Crystal & Space group & Method & Remark & Result \\
\hline
IF5 & Cmc21 & rVV10 & without LO-TO splitting & highest zone-center phonon frequency 633 cm-1 \\
LiK2F3 & C2/c & GGA-PBEsol & - & formation energy -2.7 eV/atom \\
CdNaRb2F6 & Fm-3m & HSE06 & - & calculated band gap 0.0 eV \\
NiB2 & P6_3/mmc & r²SCAN & - & density of states within about 0.2 eV of the Fermi level 0.406 states/eV per atom \\